β-SiC, yttrium replacing silicon
functional: r2SCAN meta-GGA
distance between Y and its nearest neighbor C in the 0 charge state: 2.19 angstrom
magnitude of the Y displacement from its lattice site for defect charge 0: 0.16 angstrom
distance between Y and its nearest neighbor C in the -1 charge state: 2.21 angstrom
magnitude of the Y displacement from its lattice site for defect charge -1: 0.02 angstrom